Calculated properties

| Compound | Space group | Case | expt. | Method | Remark | E_vac − E_CBM [eV] |
|---|---|---|---|---|---|---|
| cadmium selenide | - | (10-10) film, about 8 Å thick, with S for the outermost Se | - | rVV10 | - | 4.73 |
| (110)-oriented zinc-blende gallium arsenide surface | - | 22.0 Å film | electron affinity = 4.07 eV (single crystal, (110) face, photoelectric threshold minus gap) | AM05 | - | 3.97 |
| (10-11)-oriented corundum-type gallium oxide surface | - | 4.2 Å film | Ga2O3 (C2/m): electron affinity = 4 eV | PBE+D3 | - | 4.82 |
| (001)-oriented HILi2O surface | Pnma | 6.5 Å film | - | PBE+D4 | - | 1.93 |
| (010)-oriented AsGa3PSb surface | Cm | 8.2 Å film | - | r2SCAN+D3(BJ) | - | 3.91 |
| Cd2HgZn2S5 | R3m | (11-20) surface, 6.0 Å film | - | r2SCAN meta-GGA | - | 4.00 |
| PdF2 | Pa-3 | (001) surface, 10.5 Å film | - | r2SCAN meta-GGA | doubtful: the cells may differ in a second way, such as a distortion that only some of them made, so their differences needn't come from the stated change | 6.20 |
| Ga4AlAs5 | I-4 | (100) surface, 18.0 Å film | - | GGA-PBEsol | - | 4.04 |